Calculated properties

formula, system, theory, remark, result
tetragonal HfO2 (P42/nmc) whose cation sites are 3.12% Y and 3.12% Sc and whose O sites are 1.56% vacant for charge compensation, "0 GPa, Hf30YScO63 quasirandom supercell, single configuration", HSE06 on r²SCAN+rVV10 geometries, "not checked against measurements; the tetragonal cell is distorted, and is tetragonal only on average", calculated E_g (counting any defect levels) 5.9 eV
Lu-doped wurtzite GaN with Lu on 16.7% of cation sites, "biaxially strained (-2%) (0001) film, single Ga40Lu8N48 SQS, coherent polarization reversal through the layered hexagonal phase", HSE06 on r²SCAN+rVV10 geometries, -, calculated E_g (at the transition state) 3.0 eV
"P21/c ZrO2 co-doped with 6.25% Gd and 6.25% Sc on the cation sublattice, charge-compensated by vacancies on 3.12% of O sites", "0 GPa, Zr28Gd2Sc2O62 quasirandom supercell, single configuration", HSE06, not checked against measurements; 4f levels left out, calculated E_g (counting any defect levels) 5.3 eV
tetragonal HfO2 (P42/nmc) whose cation sites are 12.5% Al and 6.25% Ce and whose O sites are 3.12% vacant for charge compensation, "0 GPa, Hf26Al4Ce2O62 quasirandom supercell, single configuration", HSE06, "not checked against measurements; the tetragonal cell is distorted, and is tetragonal only on average", calculated E_g (counting any defect levels) 4.0 eV
perovskite SrTiO3 with 1 Sc for Ti and 1 F for O in 4 formula units, "lowest arrangement found, stress-free, space group P1", HSE06 on r²SCAN+rVV10 geometries, not checked against measurements, calculated E_g 3.5 eV
Sc-doped wurtzite AlN with Sc on 33.3% of cation sites, "0 GPa, Al32Sc16N48 quasirandom supercell, single configuration", HSE06, this method missed its lab check, calculated E_g (counting any defect levels) 4.6 eV
"vacancy-compensated Ba-doped Pca2₁ HfO2, Ba on 3.12% of cation sites and vacancies on 1.56% of O sites", "(111) epitaxial film, biaxial strain of -2%, alloy modelled by one Hf31BaO63 SQS, spatially uniform switching via a tetragonal structure", HSE06 on r²SCAN+rVV10 geometries, "the tetragonal structure is no minimum here, so the path may pass by others", calculated E_g (at the transition state) 5.2 eV
tetragonal (P42/nmc) HfO2 with Mn on 3.12% of the cation sites and compensating vacancies on 1.56% of the O sites, "stress-free, one quasi-random Hf31MnO63 cell", r²SCAN+rVV10, not checked against measurements, calculated E_g (counting any defect levels) 2.8 eV
polar o-Hf0.5Zr0.5O2 with 6.25% of the cations replaced by Ce, "(001) film, +1% biaxial strain, one Hf15Zr15Ce2O64 SQS", HSE06 on r²SCAN+rVV10 geometries, not checked against measurements, calculated E_g (counting any defect levels) 3.9 eV
"Gd/F co-substituted polar orthorhombic ZrO2, Gd at 6.25% of the cation sublattice and F at 3.12% of the anion sublattice", "unstressed, one Zr30Gd2O62F2 SQS, uniform polarization inversion, SA-type oxygen displacement across the cation planes, Pbcm structure on the path", HSE06 on r²SCAN+rVV10 geometries, 4f levels left out, calculated E_g (at the transition state) 5.5 eV
perovskite superlattice with SrTiO3 and LaAlO3 layered parallel to the (001) plane, "P4bm phase, 1/1 cation-layer periodicity, no external stress", HSE06 on r²SCAN+rVV10 geometries, not checked against measurements, calculated E_g 3.5 eV
"tellurium-doped Hf0.5Zr0.5O2, monoclinic P21/c polymorph, 12.5% cation-site doping", "0 GPa, Hf14Zr14Te4O64 quasirandom supercell, single configuration", LDA, not checked against measurements, calculated E_g (counting any defect levels) 2.8 eV